| Crystal | Symmetry | System | Theory | Remark | Result |
|---|---|---|---|---|---|
| cobalt disilicide (CoSi<sub>2</sub>) | Fm-3m | freestanding (111) thin film (t = 0.31 nm), 3 atomic layers, both faces Si-terminated and cut 0.77 Å above the next Co layer | RPBE on rescaled r2SCAN geometries | - | density of states at the Fermi level 0.434 states/(eV atom) |
| CoSi thermal ALD with alternating Co<sub>2</sub>(CO)<sub>8</sub> and Si<sub>3</sub>H<sub>8</sub> pulses, Co<sub>2</sub>(CO)<sub>8</sub> first, on CoSi(100) with mixed Co–Si termination | - | doses: 10 Pa for 2 s then 100 Pa for 10 s, with 5 s purges | a mean-field microkinetic model on r2SCAN+rVV10//rev-vdW-DF2 (worse than guessing on published processes) | this model missed its lab check; growth from the precursor alone may be false; the model has no sink for the precursor's carbon, so any that stays limits growth; the slab's lower magnetic state isn't used; unlimited, CVD-like growth from an endless supply of gas, off the film's composition, with solid C favoured | net Co atom uptake per ALD cycle at 200 °C 5.1 atoms/nm²; net Si atom uptake per ALD cycle at 200 °C 10 atoms/nm²; net Co atom uptake per ALD cycle at 300 °C 2700 atoms/nm²; net Si atom uptake per ALD cycle at 300 °C 5400 atoms/nm²; net Co atom uptake per ALD cycle at 400 °C 160000 atoms/nm²; net Si atom uptake per ALD cycle at 400 °C 310000 atoms/nm² |
| bare (-111) surface of monoclinic HfO<sub>2</sub> | - | etch step SF6(g) → 3 F (each on 1 Hf) + SF3 (near the surface, with no covalent bond to it), where the SF3 is held as a cation (SF6 breaking its S-F bond), 1.31 nm² cell | RPBE//r2SCAN+rVV10 | not checked against measurements; its electronic state is in doubt; the path was followed in a higher electronic state | ΔE<sub>rxn</sub> (separated reactants → product) 0.10 eV |
| c-[CCCH<sub>2</sub>CH<sub>2</sub>CCHCH<sub>2</sub>CH<sub>2</sub>]* + O* → c-[CCCH<sub>2</sub>CH<sub>2</sub>CHCCH<sub>2</sub>CH]* + OH* on Ir(211) | - | - | r2SCAN+rVV10//rev-vdW-DF2 | the same calculation in rev-vdW-DF2 missed its lab check; the barrier may be too low, as DFT didn't follow the whole path | barrier height from the separately adsorbed reactants 2.24 eV |
| TiN(100) (clean surface) | - | reaction Ru(tmm)(CO)3 → Ru(tmm)(CO)2* + CO* (Ru(tmm)(CO)3 = tricarbonyl(trimethylenemethane)ruthenium) at a full inhibitor layer of butylphosphonic acid (bound by BuPO3H2 → PC4H10O3* + ½ H2; 5.6 per nm²), 1.78 nm² cell, gas at 10 Pa | transition-state theory on r2SCAN+rVV10 | not checked against measurements; a surface atom is drawn up, over an unknown barrier; from a constrained structure, not a true saddle; its electronic state is in doubt; the final products' energy is unknown; with estimated vibrations | log₁₀ of the net reaction rate per surface site (s⁻¹) at 150 °C, side reactions ignored -123.0; log₁₀ of the net reaction rate per surface site (s⁻¹) at 250 °C, side reactions ignored -100.0; log₁₀ of the net reaction rate per surface site (s⁻¹) at 350 °C, side reactions ignored -84.3 |
| amorphous In-Ga-Zn oxide (In:Ga:Zn = 4:1:1) | - | O atom (bonded to 1 In, 2 Ga and 1 Zn; 2.83 Å from the defect) at an O vacancy (charge 0; the missing O was bonded to 1 In, 1 Ga and 2 Zn; nearest metals Ga at 1.6 Å, In at 1.7 Å, Zn at 2.4 Å, Zn at 2.5 Å and Zn at 3.5 Å) | LAK on r2SCAN geometries | such values missed their lab check; a learned potential made the glass | C_Q(¹⁷O) 2.88 MHz |
| indium gallium zinc oxide (ZnInGaO<sub>4</sub>) | R3m | F<sub>O</sub> center, ordered model, (1 Ga + 3 Zn)-coordinated O site, charge +1, no free-carrier scattering, 1e20 defects/cm³ | HSE06 (partly with r2SCAN force constants) + T-matrix and Boltzmann transport | the same calculation in r2SCAN missed its lab check on dopants that give free carriers; the defect's scattering is probably a little low; the real, disordered material conducts heat much less well | lattice thermal conductivity perpendicular to the c axis at room temperature 24.5 W m-1 K-1; c-axis lattice thermal conductivity κ<sub>L</sub> at room temperature 16.9 W m-1 K-1 |
| a-InGaZnO (In:Ga:Zn = 3:1:2) | - | Zn atom (bonded to 4 O; 3.55 Å from the defect) at interstitial H (charge +1; as a hydroxyl; nearest metals In at 2.6 Å, In at 2.7 Å, In at 2.8 Å, Ga at 2.8 Å and In at 2.9 Å) | HSE06 on r2SCAN geometries | such values missed their lab check; a learned potential made the glass; the sign means little, as η is near 1 | C_Q (e²qQ/h) of ⁶⁷Zn 22.9 MHz |
| hafnium diarsenide (HfAs<sub>2</sub>) | Pnma | r2SCAN structure, axes b < a < c | PBEsol | - | G/A (ballistic) across (001) 0.0519 ×10¹⁵ S/m²; G/A (ballistic) across (100) 0.102 ×10¹⁵ S/m²; G/A (ballistic) across (010) 0.0653 ×10¹⁵ S/m²; G/A (ballistic) across (110) 0.0773 ×10¹⁵ S/m²; G/A (ballistic) across (101) 0.0902 ×10¹⁵ S/m²; G/A (ballistic) across (011) 0.0643 ×10¹⁵ S/m² |
| bare W(110) slab | - | reaction Hf(NMe2)4 → C8H23HfN4* + H* (by C-H scission; Hf(NMe2)4 = tetrakis(dimethylamido)hafnium) at a full inhibitor layer of p-toluidine (bound by toluidine → C7H8N* + ½ H2; 2.0 per nm²), 1.48 nm² cell, gas at 10 Pa | transition-state theory on r2SCAN+rVV10 | not checked against measurements; an unconfirmed saddle; the inhibitors move aside, over an unknown barrier; with estimated vibrations | base-10 logarithm of the Arrhenius A factor for reaction from the adsorbed precursor state in s⁻¹ at 250 °C 8.5; log10[k(250 °C)/s⁻¹] for the adsorbed precursor state reacting -6.9 |
| the reaction Ru(dmbd)(CO)3(g) + 17 O3(g) → Ru(s) + 6 CO2(g) + 3 CO(g) + 17 O2(g) + 5 H2O(g) | - | dmbd: 2,3-dimethylbutadiene | r2SCAN+rVV10//rev-vdW-DF2 | this method missed its lab check, putting depositions too far uphill | reaction energy (electronic) -62.40 eV; reaction free energy ΔG(T = 200 °C, p<sub>i</sub> = 1 bar for each gas) -71.23 eV; reaction free energy ΔG(T = 300 °C, p<sub>i</sub> = 1 bar for each gas) -73.09 eV; reaction free energy ΔG(T = 400 °C, p<sub>i</sub> = 1 bar for each gas) -74.91 eV |
| Co at the coincidence interface of Cu(111) with N-terminated wurtzite AlN(000-1) | - | substituting on the most open Cu site, one solute atom per 0.72 nm², matched at 13:9 surface cells, rotated by 13.9°, AlN strained by -2.2% and -2.2% | r2SCAN | not checked against measurements; an idealized interface, with no sites tried inside the AlN | dopant or impurity segregation energy, bulk Cu substitutional site as zero (negative if trapped) -0.06 eV |